Relaxed structures from a DFT study of interstitial H in amorphous InGaZnO4 (cooled at 3 K/ps)

They can include metastable forms and reference structures, such as a clean host or a free molecule. Learned potentials proposed many of the starting structures, and made any amorphous part.

A periodic cell (24 Ga, 24 In, 96 O and 24 Zn atoms), relaxed in r2SCAN:
168
Lattice="12.8569 0 0 0 12.8569 0 0 0 12.8569" pbc="T T T"
O 3.81 12.785 0.139
Ga 2.373 1.102 0.176
O 9.704 9.173 0.209
In 8.036 3.012 0.283
Zn 2.362 11.086 0.336
O 1.056 12.58 0.286
Zn 10.175 0.046 0.551
O 11.011 6.25 0.705
O 6.587 9.381 0.705
O 6.403 4.474 0.818
O 3.748 7.274 0.935
Zn 4.445 9.06 0.939
In 5.542 0.705 1.089
Ga 4.615 4.137 1.129
O 7.862 6.911 1.08
O 0.011 8.75 1.122
Zn 0.265 3.512 1.244
O 1.161 5.238 1.284
Zn 12.841 6.795 1.301
Zn 7.462 11.046 1.361
In 11.011 10.172 1.515
O 4.237 2.348 1.56
O 7.263 1.696 1.737
O 1.498 1.94 1.675
O 9.314 4.027 1.736
O 9.244 11.663 1.771
O 11.235 0.808 2.03
O 2.797 10.25 2.069
Ga 6.885 8.138 2.16
In 0.308 0.177 2.308
O 5.993 11.908 2.264
Zn 10.407 2.493 2.365
In 7.675 5.28 2.447
Ga 10.748 5.351 2.384
O 3.849 4.942 2.604
O 12.795 11.022 2.728
O 11.817 3.788 2.809
Ga 2.026 5.379 2.833
O 5.106 8.92 2.816
In 1.229 9.118 2.78
O 12.146 6.445 3.184
In 4.259 7.014 3.185
O 8.1 9.044 3.192
In 4.451 10.979 3.228
In 2.944 2.149 3.285
O 6.333 6.653 3.332
O 2.128 7.173 3.384
Zn 9.573 12.675 3.415
Ga 7.394 2.208 3.472
O 10.766 9.463 3.458
O 3.487 0.03 3.591
O 9.412 6.046 3.555
O 9.175 1.77 3.807
Zn 9.719 7.953 3.785
O 6.994 3.932 3.927
O 1.73 3.975 4.03
O 0.938 0.951 4.302
O 6.387 1.239 4.65
Ga 7.724 10.04 4.634
Zn 12.718 3.82 4.664
In 11.904 10.601 4.724
O 0.503 8.88 4.823
O 8.443 11.736 4.825
O 11.026 12.542 4.785
O 5.924 10.698 4.899
Zn 6.119 5.349 5.023
In 12.554 6.95 5.133
O 3.769 2.593 5.163
O 4.231 5.988 5.171
In 2.466 12.572 5.334
O 3.241 10.419 5.378
Ga 12.377 0.701 5.479
Zn 9.697 2.504 5.463
Zn 3.049 4.392 5.472
Zn 9.456 5.854 5.567
O 11.752 2.462 5.711
O 10.588 7.455 5.693
O 0.778 11.396 5.697
Ga 5.444 2.31 5.825
In 6.688 12.394 5.928
O 0.134 5.201 6.145
O 8.185 9.051 6.113
Ga 1.629 9.697 6.1
O 7.523 6.207 6.221
O 5.27 8.265 6.316
Ga 4.796 10.002 6.282
O 9.47 4.128 6.397
Zn 9.728 12.095 6.444
O 5.852 3.929 6.618
Ga 3.973 6.842 6.823
O 2.509 8.03 6.848
O 11.027 10.617 6.768
Ga 6.972 7.835 6.909
Zn 10.034 8.912 6.939
O 9.566 1.226 7.05
O 2.858 0.294 7.243
O 5.899 1.078 7.162
O 12.37 0.3 7.348
O 2.958 5.032 7.339
In 7.752 4.489 7.543
O 8.048 11.876 7.549
O 5.349 11.159 7.56
In 11.278 2.223 7.836
O 0.685 9.753 7.752
Zn 4.552 4.029 8.119
In 1.01 4.94 8.101
Ga 12.382 11.259 8.065
Zn 1.323 0.944 8.16
O 5.186 6.41 8.169
In 7.898 0.986 8.387
O 0.416 2.736 8.449
Ga 1.663 8.322 8.491
In 4.474 0.389 8.613
O 7.311 8.422 8.629
O 0.564 6.931 8.774
O 10.208 8.307 8.76
O 7.519 2.934 8.862
O 3.805 2.397 8.999
O 8.681 5.674 8.961
In 6.964 10.638 8.954
O 1.029 12.184 9.312
Ga 8.706 7.437 9.373
O 2.872 9.375 9.359
Zn 11.681 7.367 9.525
O 6.347 12.779 9.626
O 10.571 2.953 9.68
O 11.527 11.12 9.7
Ga 2.28 10.997 9.941
Ga 5.12 6.34 9.995
O 5.15 4.479 10.068
O 1.443 4.526 10.212
O 3.736 12.076 10.243
O 8.845 0.524 10.278
Zn 9.783 4.702 10.284
O 11.489 5.643 10.395
Zn 6.776 3.494 10.523
In 0.27 2.676 10.631
O 5.707 9.978 10.571
O 8.347 10.302 10.562
In 3.347 3.489 10.729
O 3.543 6.993 10.739
Zn 4.12 8.834 10.768
O 11.942 1.028 10.914
Ga 10.192 1.605 10.894
In 10.311 10.079 10.999
Ga 7.222 0.433 11.18
O 6.248 7.082 11.212
O 8.86 7.387 11.241
O 11.567 8.35 11.3
In 12.736 12.034 11.276
Ga 0.134 5.399 11.415
O 2.101 1.986 11.474
O 8.272 4.378 11.529
O 1.268 10.412 11.471
Ga 4.905 11.461 11.578
In 7.283 8.892 11.692
O 6.559 2.021 11.842
Zn 0.482 8.729 12.033
O 1.114 6.832 12.072
O 12.552 3.809 12.277
Zn 7.334 5.929 12.323
O 3.845 10.096 12.315
Ga 2.942 6.384 12.431
O 6.469 12.147 12.417
O 3.566 4.608 12.503
Ga 10.238 7.511 12.501
O 9.618 1.702 12.624
O 11.17 11.416 12.551

A periodic cell (24 Ga, 1 H, 24 In, 96 O and 24 Zn atoms, charge +1), relaxed in r2SCAN:
169
Lattice="12.8569 0 0 0 12.8569 0 0 0 12.8569" pbc="T T T"
O 3.8 12.797 0.107
Ga 2.355 1.117 0.162
Ga 9.56 7.346 0.196
In 8.069 2.988 0.275
O 9.886 9.123 0.251
Zn 2.397 11.132 0.338
O 1.045 12.598 0.296
Zn 10.174 0.017 0.538
O 6.663 9.329 0.682
O 6.395 4.493 0.843
O 10.896 6.265 0.823
O 3.843 7.26 0.885
Zn 4.443 9.082 0.943
O 7.954 6.872 1.026
In 5.533 0.702 1.076
Ga 4.594 4.131 1.128
O 0.08 8.742 1.107
Zn 0.259 3.523 1.202
O 1.1 5.273 1.267
Zn 12.757 6.816 1.306
Zn 7.468 11.057 1.315
O 4.238 2.347 1.547
In 11.108 10.187 1.536
O 7.252 1.7 1.722
O 1.493 1.969 1.661
O 9.304 3.985 1.768
O 9.246 11.639 1.759
O 11.228 0.76 2.038
O 2.835 10.24 2.044
Ga 6.874 8.171 2.19
O 5.984 11.886 2.218
In 0.32 0.189 2.312
Zn 10.415 2.446 2.371
In 7.711 5.221 2.489
Ga 10.783 5.3 2.468
O 3.808 4.943 2.576
O 12.839 11.018 2.739
O 11.829 3.738 2.809
Ga 1.978 5.4 2.812
O 5.127 8.918 2.807
In 1.268 9.122 2.788
In 4.273 6.994 3.141
O 12.195 6.389 3.235
O 6.359 6.634 3.211
O 8.132 8.995 3.223
In 4.457 10.993 3.23
In 2.938 2.165 3.272
O 2.159 7.188 3.353
Zn 9.583 12.643 3.407
Ga 7.401 2.178 3.462
O 10.815 9.439 3.46
O 3.473 0.04 3.555
O 9.421 6.03 3.583
O 9.173 1.748 3.816
Zn 9.76 7.947 3.836
O 6.977 3.899 3.949
O 1.741 3.991 4.019
O 0.935 0.967 4.3
O 6.371 1.207 4.612
Zn 12.745 3.799 4.665
Ga 7.728 10.01 4.657
In 11.92 10.595 4.741
O 0.529 8.877 4.822
O 8.462 11.705 4.821
O 11.036 12.533 4.782
O 5.936 10.707 4.872
O 3.791 2.606 5.142
Zn 6.147 5.331 5.053
O 4.283 5.999 5.131
In 12.587 6.955 5.172
In 2.471 12.587 5.313
Zn 3.094 4.414 5.427
O 3.252 10.438 5.354
Ga 12.377 0.699 5.484
Zn 9.705 2.516 5.457
Zn 9.475 5.868 5.607
O 11.755 2.463 5.706
O 10.61 7.462 5.712
O 0.79 11.406 5.696
Ga 5.469 2.309 5.789
In 6.712 12.393 5.911
O 0.17 5.184 6.14
Ga 1.642 9.715 6.095
O 7.536 6.209 6.239
O 5.284 8.287 6.248
O 8.142 9.033 6.154
Ga 4.808 10.019 6.257
O 9.503 4.136 6.418
Zn 9.751 12.117 6.436
O 5.884 3.919 6.613
Ga 4.007 6.864 6.781
O 2.542 8.046 6.823
O 11.022 10.615 6.772
Zn 9.984 8.94 6.929
O 9.572 1.25 7.046
Ga 6.915 7.803 6.993
O 5.923 1.09 7.14
O 2.858 0.295 7.227
O 3.05 5.052 7.317
O 12.343 0.298 7.35
O 5.368 11.177 7.534
O 8.071 11.895 7.534
In 7.785 4.501 7.562
O 0.66 9.719 7.731
In 11.28 2.247 7.833
In 1.091 4.883 8.05
Zn 1.3 0.91 8.132
Zn 4.576 3.941 8.084
O 5.3 6.544 8.107
Ga 12.351 11.231 8.098
In 7.905 1.004 8.37
O 0.439 2.729 8.424
Ga 1.675 8.313 8.457
In 4.49 0.373 8.571
O 0.622 6.872 8.684
O 10.204 8.286 8.725
O 7.34 8.453 8.684
O 7.542 2.948 8.862
In 7.001 10.676 8.932
O 3.819 2.375 8.993
O 8.692 5.676 9.02
Zn 11.721 7.322 9.257
O 2.844 9.383 9.349
O 0.991 12.155 9.282
Ga 8.725 7.436 9.414
O 6.356 12.79 9.61
O 10.634 3.006 9.709
O 11.491 11.068 9.73
Ga 5.154 6.354 9.916
Ga 2.274 11.018 9.916
O 5.17 4.495 9.996
O 1.472 4.525 10.174
O 3.727 12.096 10.209
O 8.851 0.577 10.262
Zn 9.835 4.748 10.348
Zn 6.801 3.506 10.512
O 11.494 5.797 10.464
O 5.675 10.009 10.504
In 0.275 2.676 10.607
O 8.34 10.393 10.603
In 3.371 3.483 10.706
O 3.594 7.003 10.686
Zn 4.094 8.86 10.74
O 11.956 1.019 10.891
Ga 10.217 1.622 10.887
O 11.872 8.482 11.041
In 10.286 9.974 11.051
Ga 7.234 0.441 11.163
O 6.299 7.046 11.162
O 8.951 7.604 11.261
In 12.706 12.009 11.269
Ga 0.196 5.423 11.363
O 2.105 2.006 11.463
H 11.495 7.691 11.459
O 1.328 10.472 11.488
Ga 4.89 11.496 11.548
O 8.278 4.411 11.566
In 7.195 8.931 11.578
O 6.579 2.038 11.829
O 1.191 6.844 12.03
Zn 0.69 8.756 12.069
O 12.561 3.847 12.23
Zn 7.087 5.806 12.349
O 3.881 10.103 12.304
Ga 3.005 6.394 12.385
O 6.462 12.157 12.393
O 3.606 4.614 12.468
O 9.66 1.7 12.628
O 11.171 11.384 12.556

A periodic cell (24 Ga, 1 H, 24 In, 96 O and 24 Zn atoms, charge +1), relaxed in HSE06:
169
Lattice="12.8569 0 0 0 12.8569 0 0 0 12.8569" pbc="T T T"
O 3.786 12.826 0.117
Ga 2.336 1.123 0.163
Ga 9.565 7.35 0.192
O 9.919 9.119 0.25
In 8.068 2.986 0.274
Zn 2.41 11.155 0.344
O 1.034 12.61 0.301
Zn 10.184 0.026 0.556
O 6.682 9.332 0.668
O 6.395 4.499 0.835
O 10.89 6.266 0.828
O 3.847 7.27 0.877
Zn 4.439 9.091 0.939
O 7.96 6.88 1.015
In 5.524 0.712 1.07
Ga 4.6 4.134 1.13
O 0.09 8.74 1.121
Zn 0.264 3.53 1.215
O 1.091 5.28 1.284
Zn 12.744 6.817 1.33
Zn 7.462 11.068 1.316
In 11.113 10.191 1.541
O 4.255 2.36 1.578
O 7.235 1.712 1.721
O 1.503 1.962 1.677
O 9.286 3.986 1.767
O 9.246 11.647 1.766
O 11.242 0.781 2.038
O 2.834 10.255 2.056
Ga 6.877 8.182 2.18
O 5.963 11.894 2.197
In 0.314 0.189 2.313
Zn 10.409 2.456 2.395
In 7.699 5.229 2.474
Ga 10.766 5.304 2.466
O 3.817 4.968 2.564
O 12.836 11.022 2.732
O 11.816 3.752 2.817
Ga 1.996 5.405 2.808
O 5.128 8.932 2.796
In 1.277 9.127 2.787
In 4.28 7.007 3.127
O 12.167 6.397 3.245
O 6.355 6.648 3.181
O 8.121 9.006 3.226
In 4.46 11.002 3.229
In 2.95 2.146 3.276
O 2.173 7.198 3.329
Zn 9.568 12.644 3.423
Ga 7.399 2.19 3.46
O 10.813 9.459 3.459
O 3.482 0.034 3.595
O 9.402 6.041 3.562
O 9.167 1.754 3.823
Zn 9.758 7.96 3.827
O 6.968 3.912 3.925
O 1.75 3.994 4.01
O 0.93 0.939 4.302
O 6.405 1.218 4.638
Zn 12.751 3.805 4.671
Ga 7.719 10.016 4.658
In 11.927 10.596 4.734
O 0.532 8.861 4.812
O 8.449 11.705 4.838
O 11.036 12.523 4.785
O 5.931 10.718 4.872
O 3.81 2.613 5.122
Zn 6.142 5.321 5.056
O 4.287 6.013 5.125
In 12.566 6.954 5.166
In 2.462 12.569 5.326
Zn 3.109 4.416 5.412
O 3.251 10.436 5.374
Ga 12.372 0.693 5.481
Zn 9.715 2.497 5.48
Zn 9.443 5.872 5.578
O 11.766 2.456 5.726
O 10.601 7.455 5.694
O 0.794 11.383 5.679
Ga 5.471 2.303 5.795
In 6.707 12.39 5.924
O 0.169 5.199 6.14
O 8.144 9.034 6.143
Ga 1.641 9.699 6.088
O 7.52 6.211 6.246
O 5.288 8.292 6.265
Ga 4.811 10.02 6.258
O 9.463 4.141 6.382
Zn 9.748 12.102 6.443
O 5.887 3.909 6.616
Ga 4.01 6.865 6.778
O 2.553 8.052 6.834
O 11.028 10.608 6.77
Zn 9.991 8.927 6.922
Ga 6.924 7.813 6.984
O 5.911 1.076 7.14
O 9.589 1.241 7.07
O 2.865 0.304 7.223
O 12.357 0.278 7.344
O 3.04 5.038 7.303
O 5.389 11.163 7.533
O 8.064 11.904 7.543
In 7.79 4.499 7.558
O 0.66 9.715 7.722
In 11.305 2.201 7.851
In 1.097 4.885 8.041
Zn 1.305 0.891 8.142
Zn 4.575 3.951 8.09
O 5.273 6.534 8.114
Ga 12.35 11.212 8.104
In 7.907 1.003 8.372
O 0.437 2.717 8.442
Ga 1.669 8.313 8.451
In 4.487 0.386 8.578
O 0.627 6.867 8.671
O 10.204 8.238 8.7
O 7.349 8.453 8.672
O 7.528 2.941 8.841
In 7.006 10.675 8.933
O 3.833 2.377 9.012
O 8.675 5.667 9.025
Zn 11.723 7.298 9.259
O 0.987 12.142 9.294
Ga 8.721 7.428 9.413
O 2.808 9.378 9.378
O 6.352 12.792 9.607
O 10.626 2.983 9.696
O 11.492 11.058 9.739
Ga 5.156 6.349 9.92
Ga 2.268 11.018 9.944
O 5.163 4.495 10.008
O 1.471 4.519 10.159
O 3.733 12.087 10.201
O 8.84 0.581 10.259
Zn 9.838 4.736 10.336
Zn 6.808 3.504 10.5
O 11.5 5.787 10.477
O 5.688 10.005 10.501
In 0.281 2.67 10.614
O 8.351 10.364 10.591
In 3.365 3.49 10.707
O 3.616 7.007 10.704
Zn 4.093 8.869 10.734
O 11.957 1.017 10.887
Ga 10.214 1.613 10.885
O 11.865 8.48 11.035
O 6.32 7.045 11.143
In 10.29 9.98 11.068
Ga 7.223 0.457 11.155
O 8.956 7.607 11.26
In 12.697 12.008 11.273
Ga 0.208 5.416 11.36
H 11.487 7.688 11.439
O 2.104 2.019 11.468
O 1.318 10.482 11.511
Ga 4.906 11.49 11.528
O 8.281 4.398 11.566
In 7.198 8.923 11.57
O 6.584 2.047 11.827
O 1.201 6.835 12.025
Zn 0.673 8.75 12.077
O 12.589 3.841 12.226
Zn 7.106 5.807 12.341
O 3.89 10.12 12.3
Ga 3.013 6.394 12.387
O 6.448 12.176 12.381
O 3.604 4.611 12.47
O 9.644 1.691 12.616
O 11.17 11.386 12.56
